{"formula": "zinc-blende GaAs", "sg": "F-43m", "case": "O(As)–Te(As) pair, charge +1, spin 1/2, about C1 symmetry, nucleus: Ga with 4 As at 2.45 Å, 4.05 Å from the atom with the most spin, the lower in isotropic coupling's size of 2 such", "xc": "HSE06", "remark": "this charge is never the stable one; the isotropic part lacks core polarization", "isotropic hyperfine parameter a(⁶⁹Ga) [MHz]": 121, "b(⁶⁹Ga) (axial hf term, A∥ = a + 2b) [MHz]": 5.46}
{"formula": "SiO₂(101) (α-cristobalite, 4.9 single silanols/nm²)", "case": "band of the symmetric C-H stretch of CH3 bonded to N (4 modes per cell) at the reacting site after the step O-Mo(NMe2)3* → O-MoH(NMe2)2* + MeN=CH2 (earlier: Mo(NMe2)4 binds at O-H and loses NMe2 as HNMe2), 1.6 nm² cell", "xc": "PBEsol", "remark": "not checked against measurements; the product may have lower forms; rough, from few k-points", "integrated IR absorption intensity per cell, summed over both in-plane polarisations [km/mol]": 140}
{"formula": "hydroxylated monoclinic HfO2(001), with 7.6 bridging OH per nm²", "case": "surface O atom (bonded to 2 Hf, and to N of the adsorbate; accepting an H bond from O; 0.2 Å below the adsorbate-free surface's top heavy atom) beside reacted NF3 (split into NO (with O from the slab, on O) and 3 × F (on Hf)), coverage 0.95 per nm²", "xc": "r2SCAN on r2SCAN+rVV10 geometries", "remark": "other products may be lower; less sure, as electrons probably drifted into a level that the hole pulls down", "Bader charge of O with the core hole (hole charge included) [e]": -0.60}
{"formula": "W(110) + 0.9 Cl nm⁻² (terrace)", "case": "etch step *WO + *Cl → WOCl(g) (the W is an adatom, and takes Cl from the terrace), 1.13 nm² cell", "xc": "transition-state theory on r2SCAN+rVV10", "remark": "not checked against measurements; a higher saddle may lie on the way; the products lie above the transition state; the saddle may be that of another motion", "log10 of the rate constant for crossing the barrier (in s⁻¹) at 25 °C": 8.9, "log10 of the rate constant for crossing the barrier (in s⁻¹) at 250 °C": 10.6, "log10 of the rate constant for crossing the barrier (in s⁻¹) at 600 °C": 11.5}